Computed values

[PBEsol] Cu₂SSe₅Sn₂Y₂ in P1: formation energy = -0.99 eV per atom
[MACE-MPA-0+D3(BJ) (machine-learned potential)] CdPSe₃ in R-3: formation energy = -0.33 eV per atom
[LDA] AlIn₄P₅ in Imm2: mean electron effective mass = 0.09 electron masses
[LDA] YGaN2 in P-4m2: elastic Debye temperature = 336.0 K